Y3RhIr2In2Sn [Amm2]
functional: r2SCAN
average Bader charge of Y: 1.70 e
average Bader charge of Rh: -1.32 e
average Bader charge of Ir: -1.92 e
average Bader charge of In: 0.03 e
average Bader charge of Sn: 0.00 e